Computed values

Ca2PdInN (P4/mmm) by DFT-r2SCAN → E$_{f}$ -0.5 eV/atom
CaPtNiGa2 (I-4m2) by DFT-r2SCAN → E$_{f}$ -0.7 eV/atom
AuAg$_{3}$ intermetallic (No. 139), (001)-plane biaxial strain: -1% by DFT-HSE06 → lowest Γ-point phonon frequency excluding acoustic modes (imaginary reported as negative) 87.35 1/cm
calcium fluorotitanate (No. 225) by DFT (LDA) → static dielectric constant κ 6
LaIrGa$_{5}$ intermetallic (No. 123), in the LaCoGa$_{5}$ lattice by DFT-HSE06 → N(E) within ~0.2 eV of E$_{F}$ 0.250 states/eV per atom
Cu$_{2}$Al$_{3}$ intermetallic (No. 164) by DFT-PBEsol → ρ$_{ab}$ (phonon-limited, 300 K) 6.802 μΩ·cm, phonon contribution to the c-axis resistivity at 300 K 8.541 μΩ·cm, electron-phonon mass enhancement parameter λ 0.242, 300 K electron mean free path 19.45 nm
tantalum titanium nitride (Ta$_{4}$TiN$_{5}$) (No. 187) by PBEsol+DMFT → maximum PM-phase persistent d-shell moment 0.238 Bohr magnetons, max. instantaneous d moment 1.427 Bohr magnetons, quasiparticle mass enhancement factor m*/m$_{b}$ 1.209
AlIn2Te2S2 (Cm) by DFT-HSE06 → N(E) within ~0.2 eV of E$_{F}$ 0.236 states/eV per atom
CH2As4 (Pm) by r²SCAN+D3(BJ) → E$_{f}$ 0.3 eV/atom
Nb$_{2}$RuAg intermetallic (No. 123) by DFT-HSE06 → lowest Γ-point phonon frequency excluding acoustic modes (imaginary reported as negative) 115.3 1/cm
Al3Ga2Sb2As3 (Cm), +0.5% biaxial strain in the (001) plane by DFT-r2SCAN → V/N 25 Å3/atom
RuAu$_{3}$ intermetallic (No. 187) by HISS → calculated bandgap energy 0.0 eV
Zr2TaSi6 (C222) by DFT-HSE06 → N(E) within ~0.2 eV of E$_{F}$ 0.222 states/eV per atom
cobalt nickel germanide (CoNiGe$_{4}$) (No. 166) by DFT-PBEsol → V/N 15 Å3/atom
CaAuLi intermetallic (No. 44), pressure: 1.5 GPa by DFT-r2SCAN → N(E) within ~0.2 eV of E$_{F}$ 0.453 states/eV per atom
Cd$_{3}$Zn$_{3}$SeTe$_{5}$ (No. 156), pressure: 1.5 GPa by DFT-HSE06 → lowest Γ-point phonon frequency excluding acoustic modes (imaginary reported as negative) 20.23 1/cm
calcium tin fluoride (CaSnF$_{6}$) (No. 12) by DFT-PBEsol → mean electronic dielectric constant ε$_{∞}$ 1.929, long-wavelength index of refraction (isotropic average) 1.389
LuSb2O4Cl (P4/mmm) by DFT-r2SCAN → E$_{f}$ -2.2 eV/atom
niobium palladium silicide (Nb$_{2}$PdSi$_{2}$) (No. 71) by r²SCAN+SOC → N(E) within ~0.2 eV of E$_{F}$ 0.304 states/eV per atom
strontium calcium lead sulfide (Sr$_{3}$Ca$_{3}$PbS$_{8}$) (No. 166) by DFT-PBEsol → V/N 26 Å3/atom
Pb$_{5}$SnS$_{5}$Se (No. 156), (0001)-plane biaxial strain: +3.6% by DFT-r2SCAN → a-axis lattice constant 4.380 angstrom, c-axis length 19.95 angstrom, crystallographic density D$_{x}$ 6.981 g/cm3, avg. NN distance r$_{NN}$ 3.012 angstrom, shortest center-to-vertex distance in the Se coordination polyhedron 3.037 angstrom, maximum first-shell bond length around selenium 3.106 angstrom
beryllium copper aluminum sulfide (Be$_{2}$CuAlS$_{4}$) (No. 121) by PET-MAD-S 1.6 (machine-learned potential) → second-order elastic constant C$_{44}$ 64.89 GPa, isotropic Poisson ratio (VRH) 0.273, v$_{L}$ (polycrystal) 7.107 km s⁻¹, polycrystalline shear wave velocity 3.974 km s⁻¹, θ$_{D}$ from elastic constants 518.6 K
RuCu (I41/amd) by MGGAC → N(E) within ~0.2 eV of E$_{F}$ 0.991 states/eV per atom, mean Fermi velocity ⟨v$_{F}$⟩ 3.312 10⁵ m/s
KAuICl (No. 160) by WC → E$_{f}$ -0.9 eV/atom